According to B2GP-PLYP-D3(BJ)//ωB97X-D3(BJ), the gas-phase dissociative ionization e⁻ + NbO(OH)(OiPr)2 → NbO(OH)(OiPr) + OiPr⁺ (rearranged) + 2 e⁻ (remark: not checked against measurements) has a reaction threshold energy from thermochemistry at 0 K of 10.46 eV.

According to G0W0@ωB97X-D3(BJ)//ωB97X-D3(BJ), gaseous BMe2(NH2) (name: aminodimethylborane) has a binding energy of occupied level 1 counted down from the HOMO, degenerate levels counted once of 10.7 eV, a binding energy of occupied level 2 counted down from the HOMO, degenerate levels counted once of 11.1 eV, a binding energy of occupied level 3 counted down from the HOMO, degenerate levels counted once of 12.5 eV, a binding energy of occupied level 4 counted down from the HOMO, degenerate levels counted once of 13.5 eV, a binding energy of occupied level 5 counted down from the HOMO, degenerate levels counted once of 14.3 eV and a binding energy of occupied level 6 counted down from the HOMO, degenerate levels counted once of 14.6 eV.

According to r2SCAN meta-GGA, Si on La's site next to interstitial H in hexagonal La2O3 (P-3m1) (charge 0, Cs symmetry, local vibrational mode: the 2nd highest of 7) has a H→D isotope shift of the defect's harmonic vibrational frequency of -245.0 cm-1, a harmonic H/D frequency ratio with the defect's H replaced by D of 1.366, a change in harmonic wavenumber when the defect's silicon-28 atom is replaced by silicon-30 of -1.0 cm-1 and a change in harmonic vibrational frequency on ¹⁸O labelling of one ¹⁶O lying 1.65 Å from the Si of the defect of -1.3 cm-1.

According to DD-PBE0 on HSE06 geometries, Sn on Hf's site next to W on Hf's site in monoclinic HfO2 (P21/c) (charge -1, spin 1/2, about C1 symmetry, nucleus: W with 7 O at 2.03 to 2.18 Å, part of the defect and with the most spin) (remark: transition-metal guests' couplings missed their lab check; this charge is never the stable one; may be spin-contaminated; much of the isotropic part may be the PAW potential's error; the PAW potential made test molecules' isotropic parts too large; the orbital term is left out, and may be large; the isotropic part lacks core polarization) has an isotropic component of the ¹⁸³W hyperfine interaction of -375 MHz.